At the r2SCAN molecular dynamics level, the recoil ejection of GaCl from the surface of OH-bearing amorphous InGaZnO4 in reconstructed form, with OH exchanged for Cl at 5.2 per nm² (kick along the outward normal to the group GaCl as a whole with ligands that it shared with its neighbours, which has 3 Ga-O and 1 Cl-In bonds to the surface and whose Ga lies 3.27 Å below the highest atom, 1.16 nm² cell at 0 K, one trajectory after a recoil of 15.49 eV) (remark: a learned potential made the glass) shows a sphere-integrated magnetic moment on the GaCl fragment after 10.3 fs of 0.00 μB, a sphere-integrated magnetic moment on the GaCl fragment after 20.8 fs of 0.00 μB, a sphere-integrated magnetic moment on the GaCl fragment after 32.8 fs of 0.26 μB, a sphere-integrated magnetic moment on the GaCl fragment after 46.3 fs of 0.54 μB, a sphere-integrated magnetic moment on the GaCl fragment after 61.3 fs of 0.55 μB and a sphere-integrated magnetic moment on the GaCl fragment after 79.3 fs of 0.54 μB.